At the DFT-HSE06 level, Fe4Zn3GaAl4 (Imm2) (remark: doubtful: it includes the strain energy of another functional's geometry) shows a formation energy referenced to the I4mm phases of FeGaAl and FeZnAl of 165.1 meV/atom.

At the DFT-PBEsol level, Fe4ZnGa3Al4 (Imm2) shows a formation energy referenced to the I4mm phases of FeGaAl and FeZnAl of 5.950 meV/atom.